DFT results

[rev-vdW-DF2//r2SCAN+rVV10] Nb(110) + 3.3 I/nm² (adsorbed on the bare surface), reaction I(g) → I(surface), lateral cell area of 0.92 nm² (remark: r2SCAN+rVV10 missed its lab check): mean ΔE_rxn from zero up to this coverage = -4.04 eV
[rev-vdW-DF2//r2SCAN+rVV10] rearranged bare monoclinic ZrO2(001) after replacement of 0.9 O/nm² with 2 F each, reaction O(surface) + F2(g) → 2 F(surface) + 1/2 O2(g), lateral cell area of 1.07 nm² (remark: not checked against measurements; a rebuilt layer, which a real surface needn't reach): mean ΔE_rxn from zero up to this coverage = -5.82 eV
[r2SCAN+rVV10] initially bare InP(110), after adsorbing 4.1 N per nm², reaction NH3(g) → N(surface) + 3/2 H2(g), 1.47 nm² cell (remark: this method missed its lab check on metals; a rebuilt layer, which a real surface needn't reach): mean ΔE_rxn from zero up to this coverage = 1.04 eV
[RPBE//r2SCAN+rVV10] H-terminated Ge(111) (one H per top Ge atom) with 2.4 H per nm² replaced by Cl, reaction H(surface) + HCl(g) → Cl(surface) + H2(g), lateral cell area of 1.25 nm² (remark: r2SCAN+rVV10 missed its lab check on metals): mean ΔE_rxn from zero up to this coverage = -0.55 eV, avg. reaction energy, initial coverage 0.8 nm⁻², final coverage as stated = -0.54 eV
[r2SCAN+rVV10] Mo(100) + 20.2 H/nm² (adsorbed on the bare surface), reaction H(g) → H(surface), lateral cell area of 0.79 nm² (remark: this method missed its lab check; r2SCAN+rVV10's magnetism here may be an artefact): mean ΔE_rxn from zero up to this coverage = -3.03 eV
[RPBE//r2SCAN+rVV10] initially adsorbate-free CoSi2(111) with an outermost Si-Co-Si trilayer, bearing 16.4 adsorbed S atoms per nm², reaction 1/2 S2(g) → S(surface), lateral cell area of 1.10 nm² (remark: not checked against measurements; a rebuilt layer, which a real surface needn't reach): mean ΔE_rxn from zero up to this coverage = -1.22 eV, avg. reaction energy, initial coverage 12.8 nm⁻², final coverage as stated = -0.99 eV
[rev-vdW-DF2//r2SCAN+rVV10] GaN (10-10) slab with every top Ga bonded to one OH and every top N to one H, after swapping 1.0 OH/nm² for Cl, reaction OH(surface) + 1/2 Cl2(g) → Cl(surface) + 1/2 O2(g) + 1/2 H2(g), lateral cell area of 0.99 nm² (remark: not checked against measurements): mean ΔE_rxn from zero up to this coverage = 1.03 eV
[rev-vdW-DF2//r2SCAN+rVV10] Ag(111) + 27.8 H/nm² (adsorbed on the bare surface), reaction H(g) → H(surface), lateral cell area of 0.86 nm² (remark: r2SCAN+rVV10 missed its lab check; a rebuilt layer, which a real surface needn't reach): mean ΔE_rxn from zero up to this coverage = -2.02 eV